According to SevenNet-l3i5 (machine-learned potential), AgCoCu$_3$ (010) (space group #44) (7.2 Å film) has a surface energy per unit area of 1.45 J/m2. According to PBE, the (11-20) surface of LaLuO3 (space group P3m1) (5.6 Å film) has an ionization potential (IP) of 4.13 eV.